Calculated properties

non-crystalline In–Ga–Zn oxide with [In]:[Ga]:[Zn] = 1:3:6, Ga atom (neighbours O at 1.82, 1.82 and 1.88 Å; H at 1.62 Å; nearest metal Zn at 2.85 Å; 1.62 Å from the defect) at an O vacancy holding one H (charge +1; as H on metal; the missing O was bonded to 1 Ga and 3 Zn; nearest metals Ga at 1.7 Å, Zn at 2.0 Å, Zn at 2.1 Å, Zn at 2.6 Å and Zn at 3.4 Å) by LAK ΔSCF on r2SCAN geometries (remark: not checked against measurements; a learned potential made the glass; without the cell's charged background, about 0.2 eV higher per unit of positive charge) → core-electron binding energy shift ΔCEBE of Ga 2p from the Ga mean in the defect-free film 0.05 eV
amorphous Ga-Zn oxide (Ga:Zn = 5:1), Ga atom (neighbours O at 1.84, 1.89, 1.89, 1.93 and 2.23 Å; nearest metal Ga at 2.86 Å; 3.77 Å from the defect) at an O vacancy (charge +2; the missing O was bonded to 3 Ga; nearest metals Ga at 2.1 Å, Ga at 2.6 Å, Ga at 2.7 Å, Ga at 2.9 Å and Ga at 3.8 Å) by LAK ΔSCF on r2SCAN geometries (remark: not checked against measurements; a learned potential made the glass; includes a lasting rearrangement of the glass; without the cell's charged background, about 0.2 eV higher per unit of positive charge) → core-electron binding energy shift ΔCEBE of Ga 2p from the Ga mean in the defect-free film 0.05 eV
amorphous In-Ga-O with In:Ga = 1:5, Ga atom (with a share of the trapped electrons; neighbours O at 1.96, 2.00 and 2.15 Å; nearest metal In at 2.96 Å; 3.25 Å from the defect) at an O vacancy holding one H (charge -1; as H on metal; the missing O was bonded to 3 Ga; nearest metals Ga at 2.0 Å, Ga at 2.2 Å, Ga at 2.2 Å, Ga at 3.4 Å and In at 3.5 Å) by LAK ΔSCF on r2SCAN geometries (remark: not checked against measurements; a learned potential made the glass; it may ionize in a larger cell; metals trap two of the electrons, and in HSE06 such forms are almost never as stable as charge +1; without the cell's charged background, about 0.2 eV higher per unit of positive charge) → core-electron binding energy shift ΔCEBE of Ga 2p from the Ga mean in the defect-free film -0.86 eV
amorphous In-Ga-O with In:Ga = 1:2, Ga atom (with a share of the trapped electrons; neighbours O at 1.85, 1.90 and 1.96 Å; nearest metal In at 2.70 Å; 1.51 Å from the defect) at an O vacancy (charge 0; the missing O was bonded to 1 In and 2 Ga; nearest metals Ga at 1.5 Å, In at 1.9 Å, Ga at 2.4 Å, In at 3.2 Å and Ga at 3.6 Å) by LAK ΔSCF on r2SCAN geometries (remark: not checked against measurements; a learned potential made the glass) → core-electron binding energy shift ΔCEBE of Ga 2p from the Ga mean in the defect-free film -0.43 eV